First-principles data

DFT (r2SCAN) gives Ta₂CoIrGe₂ (space group Pm) a DOS effective mass md* of the conduction band of 2.6 m_0, a conduction-band effective DOS at 300 K of 1.1e+20 per cm³, a ΔE to next CB of 0.03 eV, a hole mass of 1.3 m_0, a density-of-states mass md* for holes of 2.1 m_0 and an effective DOS Nv (T = 300 K) of 7.7e+19 per cm³.

r2SCAN+rVV10 predicts that RbRuS₂ (space group C2/c) has a DOS effective mass md* of the conduction band of 8.9 m_0, a conduction-band effective DOS at 300 K of 6.7e+20 per cm³, an energy separation to the next conduction band of the same spin of 0.54 eV, a hole mass of 1.5 m_0, a density-of-states mass md* for holes of 2.6 m_0 and an effective DOS Nv (T = 300 K) of 1e+20 per cm³.

r2SCAN+rVV10 gives C₂₄H₂₀Cl₂O₂ (space group P1̄) a DOS effective mass md* of the conduction band of 3.6 m_0, a conduction-band effective DOS at 300 K of 1.7e+20 per cm³, a ΔE to next CB of 0.06 eV, a hole mass of 5.9 m_0, a density-of-states mass md* for holes of 6.7 m_0 and an effective DOS Nv (T = 300 K) of 4.4e+20 per cm³.

DFT (r2SCAN) predicts that FrAcO₂ (space group P6₃/mmc) has a DOS effective mass md* of the conduction band of 0.34 m_0, a conduction-band effective DOS at 300 K of 5.1e+18 per cm³, a ΔE to next CB of 0.27 eV, a hole mass of 3.0 m_0, a density-of-states mass md* for holes of 9.5 m_0 and an effective DOS Nv (T = 300 K) of 7.3e+20 per cm³.

DFT (r2SCAN) gives CeNF (space group R3̄m) a DOS effective mass md* of the conduction band of 33 m_0, a conduction-band effective DOS at 300 K of 4.8e+21 per cm³, a ΔE to next CB of 0.03 eV, a hole mass of 1.5 m_0, a density-of-states mass md* for holes of 5.5 m_0 and an effective DOS Nv (T = 300 K) of 3.2e+20 per cm³.

r2SCAN+rVV10 predicts that HgRuF₅ (space group C2/c) has a DOS effective mass md* of the conduction band of 1.8 m_0, a conduction-band effective DOS at 300 K of 5.9e+19 per cm³, an energy separation to the next conduction band of the same spin of 0.25 eV, a hole mass of 5.4 m_0, a density-of-states mass md* for holes of 11 m_0 and an effective DOS Nv (T = 300 K) of 9.3e+20 per cm³.

DFT (r2SCAN) predicts that AgScSe2 (space group P-421m) has a DOS effective mass md* of the conduction band of 2.5 m_0, a conduction-band effective DOS at 300 K of 9.7e+19 per cm³, a ΔE to next CB of 0.00 eV, a hole mass of 0.51 m_0, a density-of-states mass md* for holes of 0.50 m_0 and an effective DOS Nv (T = 300 K) of 8.9e+18 per cm³.

DFT (r2SCAN) predicts that TlSrIO₆ (space group P312) has a DOS effective mass md* of the conduction band of 0.45 m_0, a conduction-band effective DOS at 300 K of 7.7e+18 per cm³, a ΔE to next CB of 2.47 eV, a hole mass of 10 m_0, a density-of-states mass md* for holes of 16 m_0 and an effective DOS Nv (T = 300 K) of 1.7e+21 per cm³.